interstitial O near the amorphous-SiO2-on-amorphous-InGaZnO4 interface (model 2), 4.0 Å into the amorphous InGaZnO4 from interface 2, bonded to 2 In + 1 Zn at charge +2, bonded to 2 In + 1 Zn at charge -2 | HISS (remark: one site in one model; a metastable level in HSE06; the defect moves or rebonds away from this site; not converged with the cell's size; its depth differs with its charge; the same calculation in HSE06 missed its lab check) | ε(-1/-2) − E_VBM, a-InGaZnO4 2.04 eV
O-vacancy complex with 2 N in place of 2 neighboring O, near the interface between amorphous Al2O3 and the amorphous InGaZnO4 beneath it, 2.4 Å into the amorphous InGaZnO4 from interface 1 | TASK (remark: one site in one model; the glass itself may hold the carrier; involves a charge at which two N have bonded as N2 or its anion; the defect moves or rebonds away from this site; includes a wider rearrangement of the stack; an unsure charge correction; the same calculation in HSE06 missed its lab check) | ε(+6/+5) − E_VBM, a-InGaZnO4 0.64 eV